Simulation summary

zinc-blende AlAs, complex of a Be dopant on an Al site and an O dopant on an As site, charge 0, C3v symmetry, local vibrational mode: the 2nd highest of 7, 2-fold degenerate by RPBE at r2SCAN's lattice -> ω_harm (64-site cell, 1 k-point) 460 cm^-1
[Ce(O2)(H2O)7]²⁺ dissolved in water, tricapped trigonal prismatic, singlet, ligand bound by 2 O; ligand, in any protonation state: peroxide by B3LYP-D4/C-PCM with 12 explicit outer waters -> mean Ce–O_ligand bond distance 2.172 angstrom, mean Ce–O(aqua) distance 2.547 angstrom, number of hydrogen bonds donated to outer-sphere water molecules 12, number of H-bonds accepted from outer-shell waters 3
Al on Zn's site with added H near the interface of amorphous Al2O3 on ZnO(11-20), 2.3 Å into the ZnO from interface 1 by r2SCAN (remark: one site in one model; not checked against measurements) -> E_b (>0 bound) vs. interstitial H at 5.5 Å in ZnO, E_F = E_VBM(ZnO) 0.41 eV, energy to release H into an interstitial site 5.5 Å into ZnO, Fermi level mid-gap in ZnO 0.41 eV, binding energy (bound if positive) versus interstitial H at a depth of 5.5 Å in ZnO, Fermi energy at the CBM of ZnO 0.41 eV
orthorhombic Si2Zr (space group Cmcm), Bi dopant on a Si site, most stable of the symmetry-inequivalent sites, chemical-potential limits from the pure elements or the onset of spontaneous vacancies, other compounds neglected by RPBE on r2SCAN geometries (remark: not checked against measurements) -> Bi impurity formation energy in the Zr-rich limit, referenced to bulk Bi 1.09 eV, Bi impurity formation energy in the Si-rich limit, referenced to bulk Bi 1.92 eV
clean TiN(100) slab, surface Ti atom (bonded to 5 N, and to F of the adsorbate; 0.1 Å below the adsorbate-free surface's top heavy atom; one of 2 alike) beside intact adsorbed CH2F2, θ = 0.86 nm⁻² by PBEsol ΔSCF on r2SCAN+rVV10 geometries (remark: its lab check passed, but had no case like this; its calibration, in a metal, may not carry over) -> Ti 2p3/2 BE (vs. E_F, one-point calibration to experiment) 454.82 eV
Si diffusion along the Σ13 (510)[001] symmetric tilt grain boundary in fcc Al by PBEsol (remark: the same calculation in r2SCAN missed its lab check) -> E(substitutional Si) − E(most stable Si state there) 0.00 eV, E(Si_Al + V_Al pair) − E(most stable Si state there) 0.25 eV, ΔE_int for Si (interstitial or interstitialcy, relative to the most stable Si state there) 0.16 eV
amorphous In-Zn oxide (In:Zn = 2:1), O atom (bonded to 2 In and 2 Zn; 2.94 Å from the defect) at interstitial H (charge +1; as a hydroxyl; nearest metals Zn at 2.3 Å, In at 2.6 Å, In at 2.7 Å, In at 2.8 Å and In at 3.0 Å) by r2SCAN (remark: such values missed their lab check; a learned potential made the glass) -> C_Q (e²qQ/h) of ¹⁷O -2.64 MHz, EFG tensor asymmetry 0.66
orthorhombic Hf0.5Zr0.5O2(100) film on an amorphous SiO2 substrate, Si atom (bonded to 4 O at 1.60 to 1.63 Å; 2.9 Å from the defect's centre; 4.3 Å into the amorphous SiO2 from the interface) at an O vacancy (charge +2; 1.9 Å into the amorphous SiO2 from the interface) in a stack by HSE06 ΔSCF (remark: atoms' shifts narrowly missed their lab check; one small model of the interface; the alloy is an ordered stand-in; includes a wider rearrangement of the stack; atoms move off their sites; the defect has rebonded away from its first site; the frozen core made Si's shifts 12% too large in test molecules) -> Si 2p chemical shift from the average binding energy in the bulk-like region of the amorphous SiO2 in the absence of the defect 0.42 eV
third transition state in the aqueous cleavage of the Si-O bond of Si(OH)3-OB(OH)3⁻ (a cluster model of borosilicate glass) by HF with HCl, 3 further explicit waters, etchant at 1 mol/L, its parts already together, associative path; at this point: H transfer by B3LYP-D4/C-PCM -> Si–O_LG distance (LG: leaving group) 1.682 angstrom, magnitude of the imaginary vibrational frequency 638 cm^-1
metathesis reaction GeCl4 + Ga(CH3)3 → GeCl3CH3 + Ga(CH3)2Cl in the gas phase by transition-state theory with Eckart tunneling on ωB97M-V//ωB97X-D3(BJ) (remark: not checked against measurements) -> common logarithm of the high-pressure limiting rate coefficient in cm³ molecule⁻¹ s⁻¹ at 100 °C -26.2, common logarithm of the high-pressure limiting rate coefficient in cm³ molecule⁻¹ s⁻¹ at 200 °C -23.8, common logarithm of the high-pressure limiting rate coefficient in cm³ molecule⁻¹ s⁻¹ at 300 °C -22.3, common logarithm of the high-pressure limiting rate coefficient in cm³ molecule⁻¹ s⁻¹ at 400 °C -21.1
amorphous InGaZnO4 with 6.9 OH per nm², intact adsorbed XeF2, coverage 0.86 per nm² by r2SCAN on r2SCAN+rVV10 geometries (remark: one small patch, and a learned potential made the glass; the surface is metastable, as it has a lower form; at best metastable, as a reacted form is lower) -> change in vacuum level on adsorption (after minus before) 0.00 eV
La on Hf's site in a stack of monoclinic HfO2(010) between Mo(110) electrodes, 5.4 Å from the electrode's outer plane at interface 1, in the monoclinic HfO2, at a site bonded to 7 O, 9.4×10¹³ per cm² by HSE06 (remark: one site in one model) -> equilibrium defect charge state at the electrode's Fermi level -1 e, Bader electrons gained by the electrode from the defect -0.30, distance from the La atom to its nearest bonded neighbour, O 2.210 angstrom, Q_Bader(La) 2.18 e
α-cristobalite SiO2(101) with 4.9 single silanols per nm², reaction O-SiH2(NHtBu)* + HCOOH → O-SiH2(O2CH)* + tBuNH2 (co-reactant's ligand exchange; following O-H* + SiH2(NHtBu)2 → O-SiH2(NHtBu)* + tBuNH2; the grafted Si is bonded to one O of the surface), 1.63 nm² cell by r2SCAN+rVV10 -> top of the slab's occupied states referenced to vacuum before the step -6.45 eV, E_LUMO − E_vac of the slab before reaction -1.18 eV, E_HOMO − E_vac of the slab after the reaction step with any gaseous product removed -7.58 eV, energy of the slab's lowest unoccupied state relative to the vacuum level after reaction and removal of any gas-phase product -1.70 eV
threefold-coordinated Si atom bonded to two Si and one O, close to the HfO2/Si(001) interface, 0.6 Å into the Si from interface 2, the lower (001) face of Si against HfO2, total charge 0, reaction: Si• + H2O → Si-OH + H by RPBE (remark: one path at one site in one model; the released atom ends up bonded, not free; more than one step, with one saddle converged; not checked against measurements) -> apparent activation energy relative to the separated neutral dangling bond and gas-phase H2O 1.01 eV
tetragonal ordered Mg0.5Zn0.5Se (space group P-4m2), W dopant on a Zn site, atomically ordered alloy by r2SCAN+rVV10 with HSE06 band edges (remark: such peaks were too low in GaN) -> emission peak energy for radiative electron capture in charge state +2 1.09 eV
α-AlF3(01-12) at its fivefold site, reaction Al* + 3 F* + CH3COOH(g) → Al vacancy + AlF2(CH3COO)(g) + HF(g) at a top Al atom (originally bonded to 5 F), 1.92 nm² cell by HSE06-D3(BJ)//r2SCAN+rVV10 (remark: r2SCAN+rVV10 missed its lab check on which materials etch) -> overall ΔE per removed atom 4.73 eV
a-GaZnO (Ga:Zn = 2:1), metal with a share of the trapped electrons at an O vacancy (charge 0) by LAK on r2SCAN geometries (remark: such values missed their lab check; a learned potential made the glass; some sites include a lasting rearrangement of the glass) -> maximum magnitude of C_Q(⁷¹Ga) over 52 such Ga sites 40.3 MHz, 1σ spread of the ⁷¹Ga NQCC (C_Q, absolute value) across 52 Ga-occupied sites 6.8 MHz, site-averaged size of the nuclear quadrupole coupling constant C_Q of ⁷¹Ga over 46 sites with 3 O neighbors 23.0 MHz, site-averaged size of the nuclear quadrupole coupling constant C_Q of ⁷¹Ga over 6 sites with 4 O neighbors 18.1 MHz
cubic AlNi3 (space group Pm-3m), P_i migration, P displaces a lattice Ni atom and takes its site en route, P2 pressure of 1 bar, dilute-solution approximation, compound formation neglected by RPBE + harmonic transition-state theory on rescaled r2SCAN geometries and vibrations (remark: not checked against measurements; run without spin, though r2SCAN would give the crystal moments; beyond the dilute limit, so only a formal value) -> log₁₀ of the permeability Φ (atoms m⁻¹ s⁻¹) at 100 °C 1.3
β-Si3N4(0001) covered with NH2 (6.0 nm⁻²) and NH (6.0 nm⁻²), band of the Si-N stretch of NH2 bonded to Si (mixed with the motion of the slab's own bonds; the lower in wavenumber of 2 such; one mode per cell) at the reacting site after the step Ru(chd)(CO)3 → Ru(chd)(CO)2* + CO (chd = 1,3-cyclohexadiene), cell area 1.5 nm² by rev-vdW-DF2 (remark: such values missed their lab check in r2SCAN+rVV10; the product may have lower forms) -> band position (harmonic approximation) 779 cm^-1
cubic BN (F-43m) doped with Ge on 6.25% of the B sites (5.3×10²¹ cm⁻³), neutral dopants arranged periodically, fixed undoped r2SCAN cell, without spin-orbit interaction by LAK on r2SCAN geometries (remark: the same calculation in HSE06 missed its lab check) -> computed carrier-induced bandgap shift at matched electron density (undoped host, uniform neutralising background) -0.099 eV, Drude effective mass of the pure host with as many conduction electrons on a homogeneous positive background 0.482 m0, unscreened plasma frequency of the undoped host with the same number of electrons in a jellium background 3.90 eV
reaction AlBrI2* → AlBrI* + I* on D023-ZrAl3(110) by non-spin-polarized r2SCAN+rVV10//rev-vdW-DF2 in VASP (remark: the same calculation in rev-vdW-DF2 missed its lab check; these minima needn't be the lowest) -> intrinsic forward barrier from the minimum immediately before the transition state 0.029 eV, intrinsic reverse barrier from the local minimum adjoining the transition state on the product side 0.233 eV
m-HfO2, Ag interstitial, charge 0, spin 1/2, about C1 symmetry, nucleus: O with 3 Hf at 2.03 to 2.15 Å, 2.56 Å from the atom with the most spin by r2SCAN on HSE06 geometries (remark: this charge is never the stable one; the sign means little, as η is near 1) -> ¹⁷O quadrupole coupling constant 0.65 MHz
interstitial O near the interface of ZrO2/SiO2 on Si(001), 0.9 Å into the amorphous SiO2 from interface 1, the upper (001) face of Si against SiO2, bonded to 2 Si at charge +1, bonded to 2 Si at charge -2 by HSE06 (remark: one site in one model; its rebonding leaves an atom further out short of a bond; the defect moves or rebonds away from this site) -> total spin magnetisation in charge state -1 1 Bohr magnetons, nearest-neighbour distance of the O atom (O–Si), q = -1 1.613 angstrom, intrinsic atomic orbital charge, O atom, q = -1 -0.92 e, largest atomic Hirshfeld spin population, on Si, charge state -1 0.42 Bohr magnetons
a-InGaO (In:Ga = 1:2), O atom (neighbours Ga at 1.78 Å (which has 4 O), Ga at 1.79 Å (4 O); 3.12 Å from the defect) at an O vacancy (charge +2; the missing O was bonded to 2 In and 1 Ga; nearest metals In at 2.2 Å, In at 2.3 Å, Ga at 2.8 Å, Ga at 3.3 Å and Ga at 3.5 Å) by r2SCAN (remark: such values missed their lab check; a learned potential made the glass; includes a lasting rearrangement of the glass) -> C_Q (e²qQ/h) of ¹⁷O -5.77 MHz, EFG tensor asymmetry 0.67